Simulation summary

CF3CH2I → CF3CHI + H (gas phase), parent molecule: 1,1,1-trifluoro-2-iodoethane / CCSD(T)//ωB97X-D3(BJ) (remark: not checked against measurements) / bond dissociation energy at 0 K: 4.26 eV
SiHFClI → SiFClI + H (gas phase) / B2GP-PLYP-D3(BJ)//ωB97X-D3(BJ) (remark: not checked against measurements) / bond dissociation energy at 0 K: 3.76 eV
gas-phase dissociation SnH(OMe) → Sn(OMe) + H / PBE0-D3(BJ)//ωB97X-D3(BJ) (remark: not checked against measurements) / bond dissociation energy at 0 K: 2.57 eV
gas-phase dissociation CuCl(NCMe) → Cu(NCMe) + Cl, NCMe: acetonitrile / r2SCAN-D4//ωB97X-D3(BJ) (remark: not checked against measurements) / bond dissociation energy at 0 K: 5.18 eV
dissociation of gaseous C2F5CN into CF2CN and CF3, parent molecule: pentafluoropropionitrile / B2GP-PLYP-D3(BJ)//ωB97X-D3(BJ) (remark: not checked against measurements) / bond dissociation energy at 0 K: 3.63 eV
gas-phase dissociation SiMeF → SiF + CH3 / PBE0-D3(BJ)//ωB97X-D3(BJ) (remark: not checked against measurements) / bond dissociation energy at 0 K: 3.13 eV
gas-phase dissociation GaMe2(AsH3) → GaMe(AsH3) + CH3 / r2SCAN-D4//ωB97X-D3(BJ) (remark: not checked against measurements) / bond dissociation energy at 0 K: 1.59 eV
gas-phase dissociation PtMe2(cod) → PtMe2 + cod, cod: 1,5-cyclooctadiene / ωB97M-V//ωB97X-D3(BJ) (remark: not checked against measurements) / bond dissociation energy at 0 K: 2.54 eV